Computed values

* RbKH2 in P4/mmm, tetragonal: DFT (LDA) (remark: doubtful: it includes the strain energy of another functional's geometry) energy of mixing from KH and RbH in the Fm-3m structure 9.384 meV/atom